Simulation summary

| compound | case | theory | shortest adsorbate–surface O–Cu distance [Å] | largest Δr(C–O) upon adsorption [Å] | largest Δr(Si–O) upon adsorption [Å] |
|---|---|---|---|---|---|
| SiMe2(OMe)2 adsorbed on bare Cu(111) | molecular adsorption, coverage 1.14 nm⁻² | r²SCAN+rVV10 | 2.31 | 0.017 | 0.012 |